Simulation summary

Calculations on B trapped at a vacancy in Co (cobalt) [Fm-3m, no. 225] (ferromagnetic phase, 12 Co in the first coordination shell of B) with RPBE yield a nearest B–Co separation of 2.45 angstrom and a B–vacancy distance (vacancy on the nearest ideal Co site) of 0.00 angstrom.